First-principles data

Task: estimate the GGA-PBE result for the (001) face of SnHfO<sub>4</sub> [P2/c] (10.6 Å thick).
Answer: EA 3.76 eV

Q: What does LDA give for an ultrathin sheet of SnTiSe<sub>4</sub> [P2<sub>1</sub>/m] (1 monolayer)?
A: The EA is 5.63 eV.

Q: What does HSE06@PBE give for the (100) face of ZnCl<sub>2</sub> (zinc dichloride) [Pna2<sub>1</sub>] (12.8 Å thick)?
A: The EA is 3.46 eV.

Task: estimate the r²SCAN result for an ultrathin sheet of BiNaAsBr [R3m] (1 monolayer) (remark: doubtful).
Answer: EA 3.65 eV

Q: What does BLYP give for the (110) face of ordered Ga<sub>0.5</sub>Al<sub>0.5</sub>N [P4/mmm] (18.6 Å thick)?
A: The EA is 3.51 eV.

Task: estimate the vdW-DF-C09 result for the (0001) face of GaInO<sub>3</sub> [R-3] (4.7 Å thick).
Answer: EA 4.03 eV

Q: What does GGA-PBE give for the (11-20) face of SnPbTe<sub>2</sub> [R-3m] (9.0 Å thick)?
A: The EA is 3.92 eV.

Task: estimate the LDA result for the (11-20) face of rhombohedral elemental bismuth (6.9 Å thick).
Answer: EA 4.28 eV

Q: What does HSE06@PBE give for the (010) face of Sn<sub>2</sub>Ge<sub>4</sub>Se<sub>3</sub>Te<sub>3</sub> [Cm] (18.8 Å thick)?
A: The EA is 3.98 eV.

Task: estimate the GGA-PBEsol result for the (11-20) face of Al<sub>2</sub>CTe [R3m] (9.1 Å thick).
Answer: EA 4.03 eV

Q: What does r2SCAN+rVV10 give for the (10-10) face of wurtzite aluminium phosphide (13.4 Å thick)?
A: The EA is 3.86 eV.

Task: estimate the HSE06@PBE result for the (010) surface of AlGaPAs [Pmc21] (20.4 Å film).
Answer: EA 3.87 eV